Computed values

Formula & Space group & Case & Functional & Remark & Result & measured \\
\hline
Na2 Se1 & P-3m1 & - & HSE06 & - & frequency of the lowest Γ-point optical mode (negative values denote imaginary frequencies) 106.8 cm^-1 & - \\
Ga2SiTe & I-42d & - & PBEsol & - & frequency of the lowest Γ-point optical mode (negative values denote imaginary frequencies) 57.27 cm^-1 & - \\
Nb3 W5 & Im-3m & lattice fixed to that of V3W5 & HSE06 & - & frequency of the lowest Γ-point optical mode (negative values denote imaginary frequencies) 171.0 cm^-1 & - \\
Ca6Se3TeS2 & C2/m & - & PBEsol & - & frequency of the lowest Γ-point optical mode (negative values denote imaginary frequencies) 69.21 cm^-1; mean high-frequency relative permittivity 5.842; n∞ (orientational average) 2.417 & - \\
Cd1 S2 Se1 Zn2 & Imm2 & - & PBEsol & - & frequency of the lowest Γ-point optical mode (negative values denote imaginary frequencies) 52.80 cm^-1; isotropic average of the lattice thermal conductivity tensor at 300 K 8.847 W/mK; directionally averaged lattice thermal conductivity at 300 K without isotope scattering 9.171 W/mK & - \\
NiIn2 & Fm-3m & +2% biaxial strain in the (001) plane & PBEsol & - & frequency of the lowest Γ-point optical mode (negative values denote imaginary frequencies) 127.3 cm^-1 & - \\
Zn5S4Te & R3m & - & PBEsol & - & frequency of the lowest Γ-point optical mode (negative values denote imaginary frequencies) 35.29 cm^-1; κ_lat ⊥ c at 300 K 11.24 W/mK & - \\
chalcopyrite CuAlSe2 & I-42d & (100) biaxial strain, ε = -1% & PBEsol & - & frequency of the lowest Γ-point optical mode (negative values denote imaginary frequencies) 59.08 cm^-1 & - \\
Ba2 Ir1 N1 Zn1 & P4/mmm & -2% [110] uniaxial strain & HSE06 & - & frequency of the lowest Γ-point optical mode (negative values denote imaginary frequencies) 22.38 cm^-1 & - \\
B2 Co1 Mn2 & Cmmm & - & PET-OMat-S (machine-learned potential) & - & frequency of the lowest Γ-point optical mode (negative values denote imaginary frequencies) 202.0 cm^-1 & - \\
Cl1 Cs5 F4 & C2/m & shear strain of +1.12% between the [100] and [010] directions & r²SCAN & - & frequency of the lowest Γ-point optical mode (negative values denote imaginary frequencies) 34.03 cm^-1; mean high-frequency relative permittivity 2.309; n∞ (orientational average) 1.520 & - \\
Al1 Sb1 & P63/mmc & (0001) biaxial strain, ε = -2% & r²SCAN & - & frequency of the lowest Γ-point optical mode (negative values denote imaginary frequencies) 105.7 cm^-1 & - \\
Lu2 Mg1 O6 Sn1 & R-3 & - & PBEsol & - & frequency of the lowest Γ-point optical mode (negative values denote imaginary frequencies) 120.3 cm^-1; mean high-frequency relative permittivity 4.062; n∞ (orientational average) 2.016; refractive index difference ne − no -0.007 & - \\
Al1 B3 Ga3 N7 & R3m & at 4 GPa & r²SCAN & - & frequency of the lowest Γ-point optical mode (negative values denote imaginary frequencies) 83.28 cm^-1 & - \\
Br5 Fr2 Nb1 Se1 & I4mm & - & PBEsol & - & frequency of the lowest Γ-point optical mode (negative values denote imaginary frequencies) 34.70 cm^-1; mean high-frequency relative permittivity 4.264; n∞ (orientational average) 2.065 & - \\
Al4 Ni1 Pd1 Ru4 & Amm2 & -1% [001] uniaxial strain & MACE-MPA-0 (machine-learned potential) & - & frequency of the lowest Γ-point optical mode (negative values denote imaginary frequencies) 35.21 cm^-1 & - \\
Al2 Y1 & P6/mmm & (0001) biaxial strain, ε = -2% & LDA & - & frequency of the lowest Γ-point optical mode (negative values denote imaginary frequencies) 147.2 cm^-1 & - \\
F5 Na2 O1 P1 & Imm2 & - & HSE06 & - & frequency of the lowest Γ-point optical mode (negative values denote imaginary frequencies) -67.49 cm^-1 & - \\
Ga1 La1 Se2 & Pmn21 & - & PET-OMat-S (machine-learned potential) & - & frequency of the lowest Γ-point optical mode (negative values denote imaginary frequencies) 51.70 cm^-1 & - \\
S8 Ti1 Zr3 & R-3m & at 2 GPa & PET-OMAD-S+D3(BJ) (machine-learned potential) & - & frequency of the lowest Γ-point optical mode (negative values denote imaginary frequencies) 59.20 cm^-1 & - \\
Ga1 In1 Ir2 & P4/mmm & - & r²SCAN & - & frequency of the lowest Γ-point optical mode (negative values denote imaginary frequencies) 65.46 cm^-1 & - \\
orthorhombic V2O5 & Pmmn & (001) biaxial strain, ε = +0.5% & PBEsol & - & frequency of the lowest Γ-point optical mode (negative values denote imaginary frequencies) 63.01 cm^-1; mean high-frequency relative permittivity 5.556; n∞ (orientational average) 2.357 & unstrained V2O5 (Pmmn): electronic permittivity 4, refractive index 2.42 \\
Cu1 La2 Ni1 & Amm2 & lattice fixed to that of La2PdCu & HSE06 & - & frequency of the lowest Γ-point optical mode (negative values denote imaginary frequencies) 48.97 cm^-1 & - \\
Au1 Pt1 Ru1 V1 & Pmmm & (100) biaxial strain, ε = -3% & MACE-MPA-0 (machine-learned potential) & - & frequency of the lowest Γ-point optical mode (negative values denote imaginary frequencies) 76.51 cm^-1 & - \\
Al5 As2 P3 & R3m & - & PET-MAD-S 1.6 (machine-learned potential) & - & frequency of the lowest Γ-point optical mode (negative values denote imaginary frequencies) 57.35 cm^-1; isotropic average of the lattice thermal conductivity tensor at 300 K 55.34 W/mK; κ_lat ⊥ c at 300 K 66.12 W/mK; directionally averaged lattice thermal conductivity at 300 K without isotope scattering 55.34 W/mK & - \\
Nb1 V1 & Fd-3m & - & MACE-MPA-0 (machine-learned potential) & - & frequency of the lowest Γ-point optical mode (negative values denote imaginary frequencies) 158.2 cm^-1 & - \\
Ag2 Au4 La1 & I4/mmm & - & PET-MAD-S 1.6 (machine-learned potential) & - & frequency of the lowest Γ-point optical mode (negative values denote imaginary frequencies) 49.24 cm^-1 & - \\
Te2 Zr1 & P63mc & lattice fixed to that of TiTe2 & rVV10 & - & frequency of the lowest Γ-point optical mode (negative values denote imaginary frequencies) 27.68 cm^-1 & - \\
LiYAuTl & F-43m & - & MACE-MPA-0 (machine-learned potential) & - & frequency of the lowest Γ-point optical mode (negative values denote imaginary frequencies) 91.83 cm^-1 & - \\
HgHfF6 & R-3 & - & r²SCAN & doubtful: it relaxed to a cell whose proportions differ from the given one's by over 8% & frequency of the lowest Γ-point optical mode (negative values denote imaginary frequencies) 77.65 cm^-1; mean high-frequency relative permittivity 2.401; n∞ (orientational average) 1.550; refractive index difference ne − no 0.041 & - \\
Os1 P4 Si4 & P1 & -1.5% [010] uniaxial strain & PBEsol & - & frequency of the lowest Γ-point optical mode (negative values denote imaginary frequencies) 179.1 cm^-1; mean high-frequency relative permittivity 15.19; n∞ (orientational average) 3.897 & - \\
Al4 Ga1 In1 Pd4 & C2/m & -3% strain along [001], no Poisson relaxation & PBEsol & - & frequency of the lowest Γ-point optical mode (negative values denote imaginary frequencies) 58.44 cm^-1 & - \\